Calculated properties

Calculations on a B–O defect pair (B_{Al}–O_{N}) in AlN (charge state -1, C1 symmetry, close to Cs) with PBEsol at r2SCAN's lattice yield a mean separation of the defect's boron atom from 3 neighbouring nitrogen atoms of 1.650 Å and a mean separation of the defect's oxygen atom from 3 neighbouring aluminum atoms of 1.826 Å.